Compound; Symmetry; Case; Functional; Result; measured
Ti6O(11-23) surface; P-31c; -; r2SCAN meta-GGA; surface energy γ 2.23 J m-2; -
YAgTe2; P-421m; -; r2SCAN+rVV10; "calculated density 6.40 g/cc; energy above the convex hull of competing phases 2 meV per atom; cohesive energy 4.21 eV per atom"; density = 6.45 g/cm³ (tetragonal, AgGdTe2 type, X-ray)
SrTiB2O6(10-17) surface; R-3; -; r2SCAN meta-GGA; surface energy γ 0.81 J m-2; -
Ga6Ni4Y(30-31) surface; P-6m2; non-spin-polarized; r2SCAN meta-GGA; surface energy γ 1.39 J m-2; -
KLi2As; Pmmn; -; r2SCAN meta-GGA; mean atomic volume 23.3 Å³/atom; -
Cs2V3O8; P4bm; -; r2SCAN+DMFT at 600 K; proportion of states on the magnetic ions at the poorer edge of the DMFT band gap, defined as 0 if the gap is absent or set by a broad band 13 %; -
CsCl-type calcium telluride; -; -; HSE06 hybrid DFT; theoretical direct band gap 0.40 eV; -
RbH3P2O6; P-1; -; derived from the RPA on the volume (on r2SCAN's orbitals); ρ_RPA 2.614 g/cc; -
NiAs2; C2/c; -; HSE06 hybrid DFT; formation energy per atom -0.28 eV per atom; -
W3NiB3; Cmcm; -; r2SCAN meta-GGA; "modulus of rigidity 214 GPa; elastic modulus (E) 535 GPa"; -
Ni5(SeO3)4Br2; P-1; -; r2SCAN+U; "calculated density 4.72 g/cc; energy above the convex hull of competing phases 0 meV per atom"; -
B2 CoFe(210) surface; -; -; r2SCAN meta-GGA; work function 4.34 eV; -
CoPrGe2; Cmcm; -; r2SCAN+rVV10; K_0 101 GPa; -
V2Mg2CuO8(001) surface; P21/c; -; r2SCAN+rVV10; surface energy γ 1.16 J m-2; -
Y2TeS; R3m; -; a learned potential, Reuss's bound at 300 K, on a structure that the potential relaxed and DFT didn't; K_R (300 K, MLIP) 82.5 GPa; -
Bi2GeTe4; R-3m; -; r2SCAN+D4; total magnetic moment per atom 0.00 Bohr magnetons per atom; -